Calculated properties

1. orthorhombic CCsN in Pmmn: r²SCAN mean electron mass 0.96 m_e
2. orthorhombic AsB4PSb2 in Pmm2: mTASK mean electron mass 0.30 m_e
3. monoclinic Cs2InTe2Tl in Pm, 1/1 superlattice: GGA-PBEsol (remark: doubtful: two programs disagree under PBEsol) mean electron mass 1.37 m_e
4. Sr2Cu2HfSe5 in C2/m: HLE16 mean electron mass 0.65 m_e